{"formula": "BeSe", "sg": "P-3m1", "observed": "BeSe (zincblende, F-43m): smallest direct gap = 5.5 eV (direct gap at zone centre)", "xc": "GLLB-SC", "calculated minimum direct band gap [eV]": 5.843}